Calculated properties

| Compound | Space group | Functional | Result |
|---|---|---|---|
| LaLuY2N3F3 | Pm | PBE | average distance from La to its 7 nearest neighbors 2.464 Å; average distance from Lu to its 7 nearest neighbors 2.404 Å |
| monoclinic LaY5Nb2O14 | C2/m | r²SCAN | average distance from La to its 7 nearest neighbors 2.550 Å; average distance from Y to its 7 nearest neighbors 2.375 Å |
| monoclinic LaY2LuO6 | Cm | PBE | average distance from La to its 7 nearest neighbors 2.507 Å; average distance from Y to its 7 nearest neighbors 2.424 Å |